First-principles data

| crystal | symmetry | case | method | result | experimental value |
|---|---|---|---|---|---|
| Hg<sub>2</sub>La | P6/mmm, #191 | calcium atom occupying a lanthanum lattice site (Ca<sub>La</sub>), 1-in-12 doping, with -3% equibiaxial strain parallel to (0001) | PBE | near-Fermi-level density of states (DOS, window half-width ≈ 0.4 eV) 0.792 states/eV per atom | - |
| SbSeI | P2<sub>1</sub>/c, #14 | - | PBE0 | calculated width of the largest electronic gap close to E<sub>F</sub> 2.597 eV; calculated energy of the lowest unoccupied state relative to the highest occupied state 2.597 eV | SbSeI (Pnma): band gap = 1.7 eV |